DFT results

Formula & Theory & Result \\
\hline
CuSe$_{2}$(010) (Pnnm) deposited on Al$_{2}$O$_{3}$(01$\bar{1}$2) (R$\bar{3}$c) & r2SCAN+rVV10 & shortest nearest-neighbour distance across the interface 2.66 angstrom; interface dipole Δ -0.229 eV \\
I4/mcm Pt3Ge(101) on P63mc BeO(0001)A & r2SCAN+rVV10 & shortest nearest-neighbour distance across the interface 2.26 angstrom; interface dipole Δ 1.42 eV \\
TiAl$_{3}$(101) (I4/mmm) deposited on InN(0001)B (P6$_{3}$mc), coincidence cell 2 & r2SCAN+rVV10 & shortest nearest-neighbour distance across the interface 1.84 angstrom; interface dipole Δ -0.412 eV \\
Pd$_{2}$Si(11$\bar{2}$1) (P$\bar{6}$2m) deposited on SnO$_{2}$(101) (P4$_{2}$/mnm) & r2SCAN+rVV10 & shortest nearest-neighbour distance across the interface 1.69 angstrom; interface dipole Δ -0.800 eV \\
TiTe$_{2}$(0001) (P$\bar{3}$m1) deposited on BaSe(100) (Fm$\bar{3}$m) & r2SCAN+rVV10 & shortest nearest-neighbour distance across the interface 3.72 angstrom; interface dipole Δ 0.678 eV \\
Ni$_{3}$P(110) (I$\bar{4}$) deposited on LiF(100) (Fm$\bar{3}$m) & r2SCAN+rVV10 & shortest nearest-neighbour distance across the interface 2.48 angstrom; interface dipole Δ 0.877 eV \\
In(101) (I4/mmm) deposited on CuAlO$_{2}$(10$\bar{1}$0) (P6$_{3}$/mmc) & r2SCAN+rVV10 & shortest nearest-neighbour distance across the interface 2.60 angstrom; interface dipole Δ 0.264 eV \\
W(110) (Im$\bar{3}$m) deposited on MgAl$_{2}$O$_{4}$(100) (Fd$\bar{3}$m), coincidence cell 2 & r2SCAN+rVV10 & shortest nearest-neighbour distance across the interface 2.04 angstrom \\